Calculated properties

HSE06 ΔSCF on r2SCAN+rVV10 geometries predicts that an N atom (bonded to 2 C and Hf, and to Hf of the surface; one of 2 alike) of intact adsorbed Hf(NMe2)4 on a-HfO2 with F coverage of 6.7 nm⁻² (adsorbed at an areal density of 0.84/nm²) (remark: its lab check passed, but had no case like this; one small patch, and a learned potential made the glass; the surface is metastable, as it has a lower form) has a N 1s BE (vs. E_vac of the adsorbate-free surface, one-point calibration to experiment) of 404.21 eV.

r2SCAN on HSE06 geometries predicts that the vacancy-vacancy pair (V_O–V_O) in theta-Al2O3 (charge -1, spin 1/2, on the O site with 3 Al at a mean 1.83 Å and the O site with 3 Al at a mean 1.79 Å, about C1 symmetry, nucleus: O with 4 Al at 1.79 to 2.07 Å, 2.07 Å from the atom with the most spin) has an electric quadrupole interaction constant eQV_zz/h of O-17 of -1.67 MHz and a N↑ − N↓ in the atom's Voronoi cell of 0.033 electrons.

r2SCAN+rVV10 predicts that the band of the antisymmetric Al-Cl stretch of Cl bonded to Al (mixed with the Al-O stretch of OH bonded to Al and Si; one mode per cell) at the reacting site after the step O-SiMe3* + AlCl3 → O-AlCl2* + SiMe3Cl (earlier: SiMe3(NMe2) binds at O-H and loses NMe2 as HNMe2) on α-cristobalite SiO2(101) surface with 4.9 single silanol groups per nm² (computational cell 1.6 nm² in area) (remark: the product may have lower forms; less sure, as it couples to atoms that were held) has a portion of the band attributable to the stated motion of 56 %.

GGA-PBEsol predicts that a cluster of 3 Ti atoms on adsorbate-free Si(100) in the p(2×2) buckled-dimer reconstruction (putative global minimum, unreacted with the surface) (remark: the same calculation in r2SCAN+rVV10 missed its lab check; may include a change of the surface itself; an atom lies within the surface; the intact adatom is only metastable; rests on an intact structure that is metastable against reacting with the surface; the flat form isn't level) has an energy gain per atom on clustering of isolated adatoms (positive if clustering is favorable) of -0.24 eV and a ΔE for detaching one adatom to infinite separation on the surface of 0.24 eV.

harmonic transition-state theory on optB88-vdW//rev-vdW-DF2 gives the surface reaction MoOCl3_ads → MoOCl2_ads + Cl_ads on Mo(110) with 10.7 × 10¹⁴ cm⁻² of preadsorbed Si (slab area 1.12 × 10⁻¹⁴ cm² per cell) (remark: the same calculation in rev-vdW-DF2 missed its lab check on clean surfaces' barriers; the surface itself rearranges; may be too fast, as any rise to the separated fragments isn't counted) a 200 °C forward rate constant, log10(k/s⁻¹) of 10.2, a 300 °C forward rate constant, log10(k/s⁻¹) of 10.7 and a 400 °C forward rate constant, log10(k/s⁻¹) of 11.1.

HSE gives the scandium-vacancy pair (Sc_Hf–V_O) in ordered Hf0.5Zr0.5O2 [Pc] (polar orthorhombic phase, Hf and Zr in alternate (001) planes, charge +2, spin 1/2, on the O site with 2 Hf and 1 Zr at a mean 2.11 Å, about C1 symmetry, nucleus: Zr with 7 O at 2.09 to 2.22 Å, 2.17 Å from the atom with the most spin) a ⁹¹Zr nuclear quadrupole coupling constant (NQCC) of 13.9 MHz, a η_EFG of 0.45, a N↑ − N↓ in the atom's Voronoi cell of -0.012 electrons, a PAW-sphere s spin population of the atom of -0.003 electrons, a p contribution to the site's PAW-sphere spin magnetisation of -0.001 electrons and a d-orbital spin population in the atom's PAW sphere of -0.009 electrons.

HSE06-D3(BJ) on r2SCAN+rVV10 geometries gives one HCl molecule on free-standing monolayer h-BN with a triangular 16-atom hole (ten B and six N) whose 12 rim atoms are replaced by O (two-sided asymmetry of the relaxed defect, with one side defined as upper) (remark: r2SCAN+rVV10 missed its lab check on the few such cases measured; partly strain, at r2SCAN+rVV10's lattice constant) an upper-side well-to-transition-state barrier for passage through the sheet of 0.075 eV.

ωB97M-V/SMD//B3LYP-D4 gives the aqueous cleavage of the Ge-O bond of Ge(OH)3-OSiH3 (a cluster model of SiGe's oxide) by HF2⁻ (4 further explicit waters, etchant at 1 mol/L, associative path) (remark: this method missed its lab check) a ΔGRC relative to isolated reactants (T = 25 °C) of 8.0 kJ mol⁻¹, a Gibbs energy of activation Δ‡G for TS1 measured from the isolated reactants (formation of the Ge-F bond, 25 °C) of 26.6 kJ mol⁻¹, a free energy of the adduct intermediate relative to the isolated reactants at 25 °C of 6.6 kJ mol⁻¹, a free energy of the second transition state (Ge–O bond breaking and hydrogen transfer) with respect to the isolated reactants at 25 °C of 35.9 kJ mol⁻¹ and a free energy of the product complex with respect to the isolated reactants at 25 °C of -8.1 kJ mol⁻¹.

r2SCAN+rVV10 gives ZnEt2 adsorbed on GaN(10-10), with one OH on each top Ga and one H on each top N (associative (non-dissociative) adsorption at 1.01 nm⁻²) (remark: not checked against measurements) an Ead (negative values indicate attraction to the surface) of -1.02 eV.

HSE gives the chlorine-nitrogen pair (Cl_O–N_O) in β-Ga2O3 (charge +1, spin 1/2, on the O site with 3 Ga at a mean 1.91 Å and the O site with 3 Ga at a mean 1.87 Å, about C1 symmetry, nucleus: Cl with 3 Ga at 2.28 to 2.41 Å, part of the defect, 3.15 Å from the atom with the most spin) a quadrupolar coupling constant CQ of chlorine-35 of -14.7 MHz, a η_EFG of 0.84, a N↑ − N↓ in the atom's Voronoi cell of 0.005 electrons and a p contribution to the site's PAW-sphere spin magnetisation of 0.004 electrons.

PW6B95-D3(BJ)//ωB97X-D3(BJ) gives the gas-phase oxygen transfer Rh(CH2CHCH2)(CO)2 + N2O → RhO(CH2CHCH2)(CO)2 + N2 (remark: the same calculation in ωB97M-V missed its lab check on activation energies; part of the path wasn't followed, so the barrier may be higher; a far lower saddle may exist) an enthalpy of activation at 298 K (singlet pathway, from separated reactants) of 186.6 kJ mol⁻¹.

r²SCAN gives interstitial boron in ceria (CeO2) (remark: a lower state may be missing) a number of unpaired electrons (q = +3) of 0.0 and a number of unpaired electrons (q = +2) of 1.